| crystal | symmetry | case | theory | remark | E_vac − E_CBM [eV] |
|---|---|---|---|---|---|
| rhombohedral MgS₂ | R3̄m | (112̄0) face, 10.0 Å thick film | r2SCAN+D4 | - | 3.78 |
| BiSnSbS₄ | - | point defect Bi_{Sb}⁰ in a sheet, periodic cell with 28 atoms | LAK | doubtful | 4.85 |
| rhombohedral antimony telluride | - | nanosheet, number of layers: 2 | r2SCAN+D3(BJ) | - | 4.21 |
| SiGe | C2/c | (001) surface, 13.9 Å film, hydrogen-capped | DFT (LDA) | - | 3.89 |